| Compound | Symmetry | Theory | Result | experimental value |
|---|---|---|---|---|
| ScGeSe | P4/nmm | r2SCAN | minimum site-exchange energy of two unlike atoms 2.68 eV | - |
| Mg3La | Fm-3m | r2SCAN | enthalpy of formation -0.2 eV atom⁻¹ | formation enthalpy = -51.7 kJ/mol (DO3) |
| Al5Fe12Dy2(01-11) slab | R3m | r2SCAN | surface energy per unit area 1.9 J m-2 | - |
| InY3 | P6_3/mmc | r2SCAN | maximum magnetic moment on an individual atom 0.38 Bohr magnetons; μ0M 0.18 T; absolute value of the spin polarization at EF 63 %; energy of the lowest non-ferromagnetic order relative to the ferromagnetic state 12 meV per magnetic atom | - |